PBEsol gives trigonal AlBSb$_2$ (P3m1) a density of 5.009 g/cm³, a mean distance to the nearest neighbour of 2.388 Å, a lattice constant a of 3.976 Å, a lattice constant c of 6.811 Å and a mean distance from the Al site to its 4 nearest neighbours of 2.593 Å.

rev-vdW-DF2 predicts that Pb5C4Ge (R3m) has a density of 8.978 g/cm³, a mean distance to the nearest neighbour of 2.356 Å, a lattice constant a of 3.862 Å, a lattice constant c of 49.69 Å and a mean distance from the Pb site to its first shell of neighbours of 2.341 Å.

r2SCAN predicts that ThRu2Pb2 (I4/mmm) has a density of 12.30 g/cm³, a mean distance to the nearest neighbour of 2.815 Å, a lattice constant a of 4.607 Å, a lattice constant c of 10.80 Å and a mean distance from the Pb site to its 5 nearest neighbours of 2.676 Å.

PBE predicts that cubic Mg$_2$Pt (Fm$\bar{3}$m) has a density of 6.540 g/cm³, a mean distance to the nearest neighbour of 2.719 Å, a lattice constant a of 6.279 Å and a mean distance from the Mg site to its 4 nearest neighbours of 2.719 Å.

PBEsol gives monoclinic O$_4$SiZr (P2) a density of 3.232 g/cm³, a mean distance to the nearest neighbour of 1.719 Å, a lattice constant a of 5.888 Å, a lattice constant b of 5.596 Å, a lattice constant c of 8.734 Å and a β of the conventional cell of 100.9 °. Measurements on O4SiZr (zircon (high), I41/amd) find a density of 4.68 g/cm³.

PBEsol gives tetragonal AuNaS$_2$ (I4$_1$/amd) a density of 6.161 g/cm³, a mean distance to the nearest neighbour of 2.438 Å, a lattice constant a of 5.348 Å, a lattice constant c of 10.71 Å and a mean distance from the Au site to its 6 nearest neighbours of 2.580 Å.

r2SCAN predicts that Cd2SSe (Cm) (Cm order with 50% unlike pairs) has a density of 5.135 g/cm³, a mean distance to the nearest neighbour of 2.577 Å, a lattice constant a of 15.70 Å, a lattice constant b of 4.255 Å, a lattice constant c of 10.11 Å and a β of the conventional cell of 105.3 °.

PBEsol gives orthorhombic La$_4$Mn$_3$NiSi$_4$ (Pmm2) a density of 6.339 g/cm³, a mean distance to the nearest neighbour of 2.574 Å, a lattice constant a of 4.062 Å, a lattice constant b of 8.112 Å, a lattice constant c of 7.088 Å and a mean distance from the Ni site to its 4 nearest neighbours of 2.346 Å.